compound, symmetry, functional, result
monoclinic Pd8AlSe2, C2/m, r²SCAN, interband ε2 averaged over 800–2500 nm 39
HfNiCu, I4mm, r²SCAN, resistivity–mean free path product along the worst axis 17.8 ×10⁻¹⁶ Ω m²
orthorhombic C13H9CoNO5, Imma, HSE, calculated minimum direct band gap 3.15 eV
tetragonal Hf5Fe4Rh, P4/mmm, r²SCAN, plasma frequency 3.41 eV; rms electron group velocity at EF 4.31 ×10⁵ m/s; resistivity–mean free path product (ρλ) 19.3 ×10⁻¹⁶ Ω m²; minimum plasma frequency 1.61 eV; maximum plasma frequency 4.02 eV; ρ0λ along the best axis 14.1 ×10⁻¹⁶ Ω m²
tetragonal SrSc2Pt2, I4/mmm, r²SCAN, K0 84 GPa
Li4PbCu3F12, Im-3, r²SCAN+U, Cu-site μ_spin magnitude (incl. SOC) 0.79 Bohr magnetons; total spin moment M_spin with spin–orbit coupling (SOC) 3.00 μB per formula unit
tetragonal Zr3Ru2Ir, P4/mmm, r²SCAN, unscreened Drude plasma frequency ħω_p 4.63 eV; lowest of the three principal unscreened plasma energies 4.11 eV; first (lowest) plasmon energy 11.70 eV; solar absorptance of an opaque sample 43 %; visible light transmission (VLT) through a 10 nm film 27 %; hyperbolic spectral bandwidth Δ(ħω) 0.00 eV
rhombohedral Ta3V3Sn2, R32, r²SCAN with spin–orbit coupling, MAE per unit volume 0.16 MJ/m³; E_MAE 0.046 meV per magnetic atom